First-principles data

otherwise clean Si(001)-2×1, reaction SiHCl* → Si* + HCl(g) (elimination from an adsorbed fragment; the group's Cl leaves with one of its own H atoms) bridging the two atoms of one dimer (Si and Si), 2.36 nm² cell | r2SCAN+rVV10 (remark: not checked against measurements; the path was followed in a higher electronic state; the products lie above the transition state; the saddle covers only part of the step) | energetic span δE, max(Ej − Ei) with state j after state i, desorption included 2.62 eV
RuSi in Pm-3m, Ru on Si's site | PBEsol + dilute-defect thermodynamics (remark: not checked against measurements) | effective formation energy at 300 °C in the stoichiometric crystal 4.19 eV | apparent defect formation energy at 300 °C, 0.2 at.% excess Ru 2.51 eV | apparent defect formation energy at 300 °C, 0.2 at.% excess Si 5.88 eV
non-crystalline In–Ga–Zn oxide with [In]:[Ga]:[Zn] = 3:1:2, In atom (bonded to 4 O and 1 H; to 5 O without the defect; 1.94 Å from the defect) at an O vacancy holding one H (charge +1; as H on metal; the missing O was bonded to 3 In and 1 Ga; nearest metals In at 2.0 Å, In at 2.2 Å, In at 2.3 Å, Ga at 2.8 Å and Zn at 3.2 Å) | LAK on r2SCAN geometries (remark: such values missed their lab check, which had only other elements; a learned potential made the glass) | QCC C_Q for In-115 -105 MHz
Na-Tl compound NaTl in P63/mmc, r²SCAN geometry | PBEsol + Boltzmann transport with a constant mean free path (remark: the same calculation in r2SCAN missed its lab check; so anisotropic that a polycrystal's value can lie far from the mean) | low-field ordinary Hall constant at 295 K for a field applied along the a direction (positive if hole-like) -57.6 ×10⁻¹⁰ m³/C | ordinary weak-field Hall coefficient at 295 K with the field along the c axis (negative for electron-like carriers) -14.8 ×10⁻¹⁰ m³/C | ordinary Hall effect (OHE) coefficient averaged over orientations at 295 K (weak field, negative for electrons) -43.3 ×10⁻¹⁰ m³/C
pristine W(110), ethanethiol adsorbed, 1.13 nm² supercell, gas pressure 10 Pa | transition-state theory on rev-vdW-DF2//r2SCAN+rVV10 (remark: this method missed its lab check on desorption) | log10 θeq of the intact molecule at 250 °C, neglecting reactions 0.0
amorphous InGaZnO4 (a-InGaZnO4), O atom (neighbours Ga at 1.85 Å (which has 4 O), Zn at 2.05 Å (4 O), In at 2.20 Å (5 O), Zn at 2.26 Å (4 O); 2.93 Å from the defect) at an O vacancy holding one H (charge +1; as H on metal; the missing O was bonded to 2 Ga and 1 Zn; nearest metals Ga at 1.9 Å, Zn at 2.4 Å, Ga at 2.9 Å, Ga at 3.0 Å and In at 3.5 Å) | r2SCAN ΔSCF (remark: not checked against measurements; a learned potential made the glass; without the cell's charged background, about 0.2 eV higher per unit of positive charge) | O 1s XPS binding energy shift vs. the mean over O atoms in the defect-free film 0.52 eV
amorphous MoO3 surface bearing 4.1 OH groups per square nanometer, a model of the native oxide on Mo metal, bis(acetylacetonato)dioxomolybdenum adsorbed, 1.46 nm² supercell | r2SCAN+rVV10 (remark: not checked against measurements; one patch of a glass that a learned potential made) | molecular adsorption energy, E(surface + molecule) − E(surface) − E(molecule) -1.75 eV
bare Ru(0001) surface, intact adsorbed SiF2, θ = 0.99 nm⁻² | r2SCAN on r2SCAN+rVV10 geometries | post-adsorption work function φ 5.50 eV